According to r²SCAN, Fe on Al's site in wurtzite AlN in P63mc (charge +1, 4 unpaired electrons) (remark: sensitive to a small gap between the defect's levels) has a stretching force constant between Fe and N (the nearest N) of 8.7 eV/Å² and a stretching force constant between Fe and N (the 2nd to 4th nearest N) of 8.8 eV/Å².